Within LDA, rhombohedral Ga<sub>2</sub>InScO<sub>6</sub> (space group R3) (ordered R3 structure with 46% unlike-atom pairs) (remark: doubtful: it includes the strain energy of another functional's geometry) is found to have an energy relative to the R3 order with 54% unlike pairs of 13.17 meV/atom.